compound & space group & case & method & remark & result \\
\hline
cubic copper & #225 & V solute substituting for Cu at the 60° dislocation with Burgers vector 1/2⟨110⟩, Burgers vector 1/2⟨110⟩, line along ⟨110⟩, glide plane (111), one defect per 7.6 Å of line & DFT-PBEsol & the same calculation in r2SCAN missed its lab check & binding energy to the dislocation (positive = attractive) 0.12 eV \\
gas-phase reaction Mo(N(CH3)2)4 → MoH(N(CH3)2)3 + CH3NCH2 & - & - & ωB97M(2)//PBE0-D3(BJ) & not checked against measurements; a ground state's spin is unsure & Δ$_r$H(298 K) 197.4 kJ mol⁻¹ \\
isolated Cr⁰–Ag⁰ atom pair & - & lowest electronic state found, the interaction energy over the bare nuclei's repulsion & scalar-relativistic r2SCAN & not checked against measurements & screening function at an interatomic distance of 0.25 Å 0.176; screening function at an interatomic distance of 0.3 Å 0.137; screening function at an interatomic distance of 0.35 Å 0.107; screening function at an interatomic distance of 0.4 Å 0.0854; screening function at an interatomic distance of 0.45 Å 0.0690; screening function at an interatomic distance of 0.5 Å 0.0566 \\
amorphous SiO$_2$ film surface with an areal OH density of 4.1/nm² & - & reaction O-H* + Mo(NMe2)4 → O-Mo(NMe2)3* + HNMe2 (Mo(NMe2)4 = tetrakis(dimethylamido)molybdenum) at a full inhibitor layer of acetic acid (bound by AcOH + OH* → C2H3O2* + H2O; 3.4 per nm²), 1.45 nm² cell, gas at 10 Pa & transition-state theory on r2SCAN+rVV10 & not checked against measurements; from a constrained structure, not a true saddle; one patch of a glass that a learned potential made; the slab has a lower form; with estimated vibrations & log10 of net reaction events per site per second at 150 °C, disregarding competing reactions -8.8; log10 of net reaction events per site per second at 250 °C, disregarding competing reactions -8.1; log10 of net reaction events per site per second at 350 °C, disregarding competing reactions -7.5 \\
4H-silicon carbide & - & boron on the silicon site adjacent to phosphorus on the silicon site (B$_{Si}$–P$_{Si}$), 4H polytype, charge 0, on the Si site with 4 C at 1.89 to 1.90 Å and the Si site with 4 C at 1.88 to 1.89 Å & DFT-r2SCAN & - & Q_Si (Bader, single atom at r = 3.4 Å from the defect centre) 2.71 e; Q_Si (Bader, single atom at r = 3.8 Å from the defect centre) 2.73 e; average net Bader charge of 2 silicon atoms at a distance of 4.4 Å from the defect centre 2.72 e; Q_Si (Bader, single atom at r = 4.6 Å from the defect centre) 2.71 e \\
the gas-phase ion-pair formation e⁻ + Ti(NH2)(NMe2) → Ti(NMe2)⁺ + NH2⁻ + e⁻ & - & - & PBE0-D3(BJ)//ωB97X-D3(BJ) & not checked against measurements; a structure keeps a stray imaginary mode & reaction threshold energy from thermochemistry at 0 K 9.32 eV \\
p(2×2)-O/Ir(111) (0.25 ML, fcc hollow) & - & Mo atom (bonded to 5 C and O, and to O of the surface) of intact adsorbed Mo(CO)6, coverage 0.98 per nm² & r2SCAN+rVV10 & partly dissociated, with a bond stretched by over 18%; at best metastable, as a reacted form is lower; a bond of the surface opens & min. Mo-C bond distance 1.97 Å; largest bonded Mo–C distance 2.19 Å; molybdenum–oxygen bond length 2.37 Å; d(Mo–O_surf) 2.20 Å; height z (z = 0 at the top heavy atom of the adsorbate-free surface) 2.9 Å \\
amorphous In-Ga-Zn oxide (In:Ga:Zn = 1:3:2) & - & In atom (neighbours O at 2.06, 2.07, 2.07, 2.24 and 2.36 Å; nearest metal Ga at 3.05 Å; 3.46 Å from the defect) at an O vacancy (charge +1; the missing O was bonded to 1 In, 1 Ga and 1 Zn; nearest metals Ga at 1.7 Å, Zn at 2.0 Å, In at 2.5 Å, Ga at 3.1 Å and In at 3.5 Å) & DFT-r2SCAN & not checked against measurements; a learned potential made the glass; this method's Ga and In couplings were 30 to 70% too small in two measured radicals; the isotropic part lacks core polarization; this form is never the stable one in HSE06 & A$_{iso}$(¹¹⁵In) -30.7 MHz; ¹¹⁵In hyperfine coupling tensor principal component (smallest in magnitude) -29.1 MHz; principal ¹¹⁵In hyperfine coupling constant of intermediate magnitude -31.4 MHz; ¹¹⁵In hyperfine interaction along the principal axis of strongest coupling -31.6 MHz \\
SiN:H (amorphous, H content 20 at.%, model Si$_{44}$N$_{62}$H$_{26}$) & - & reaction Si-N + NH3 → Si-NH2 + H-N of one molecule with one Si-N bond, at one 1.75 Å bond picked as typical, with the attacked Si bonded to 4 N, and the leaving N to 3 Si at angles of 116° and 125° to the bond & r2SCAN+rVV10 & not checked against measurements; the glass is a bond-switching model & reactant complex energy with respect to the isolated molecule and the empty glass -0.25 eV \\
cubic molybdenum & #229 & suspended (111)-oriented film, 3 nm in thickness,, 33 atomic layers, 300 K, current along [10-1], by projection on atomic spheres & DFT-r2SCAN & - & fraction of the ballistic conductance carried by layer 13 from the top 3.1 %; fraction of the ballistic conductance carried by layer 14 from the top 3.4 %; fraction of the ballistic conductance carried by layer 15 from the top 3.0 %; fraction of the ballistic conductance carried by layer 16 from the top 3.6 %; fraction of the ballistic conductance carried by layer 17 from the top 3.2 % \\
gaseous Ta(NH2)2 & - & name: diamidotantalum & ωB97X-D3(BJ) & - & zero-point vibrational energy 1.329 eV; lowest normal-mode frequency (harmonic) 147 cm-1; maximum harmonic vibrational wavenumber 3671 cm-1 \\
atomic H adsorbed on bare MgO(100) & - & coverage 0.71 per nm² & r2SCAN+rVV10 & not checked against measurements & adsorption energy (negative if bound) -0.67 eV; adsorption energy using one-half the total energy of free H$_2$ as the zero 1.66 eV \\
the gas-phase reaction Si(NMe2)3(OiPr) → SiH(NMe2)3 + Me2CO & - & - & transition-state theory on PBE0-D3(BJ) & not checked against measurements & log10(k∞/s⁻¹) at 200 °C -17.9; log10(k∞/s⁻¹) at 300 °C -12.5; log10(k∞/s⁻¹) at 400 °C -8.6 \\
amorphous Si3N4 with 4.3 NH2 and 4.3 NH per nm² & - & reaction [C6H5S]* + HfCp(NMe2)3 → NMe2* + [C6H5S]Hf(C5H5)(NMe2)2 (HfCp(NMe2)3 = (cyclopentadienyl)tris(dimethylamido)hafnium) at a full inhibitor layer of benzenethiol (bound by PhSH + NH2* → C6H5S* + NH3; 3.4 per nm²), less one molecule per cell,, 1.16 nm² cell, gas at 10 Pa & transition-state theory on r2SCAN+rVV10 & not checked against measurements; from a constrained structure, not a true saddle; its edge-sharing tetrahedra may be unusually reactive; one patch of a glass that a learned potential made; the slab has a lower form; with estimated vibrations & log10 of the pre-exponential factor for the reaction from the adsorbed state in s⁻¹ at 250 °C 9.9; log10 of the surface reaction rate constant relative to the adsorbed state, k in s⁻¹, T = 250 °C -29.8 \\
gas-phase reaction AlMe3(NMe3) → AlMe3 + NMe3 & - & - & PBE0-D3(BJ) & this method missed its lab check & bond-breaking enthalpy at 298 K 112.6 kJ mol⁻¹; molar reaction entropy Δ_rS_m at 298 K and 1 bar 179 J/(mol K) \\
neutral complex [Cr(HO$_2$)$_3$(H$_2$O)$_3$] in water & - & octahedral, quartet, ligand bound by 3 O, protonated at O ×3; ligand, in any protonation state: peroxide & B3LYP-D4/C-PCM with no outer waters & - & shortest chromium–ligand oxygen bond distance 1.927 Å; longest bond length from Cr to the ligand's O 1.932 Å; shortest Cr–O$_w$ bond distance 2.093 Å; longest Cr–OH2 bond length 2.099 Å \\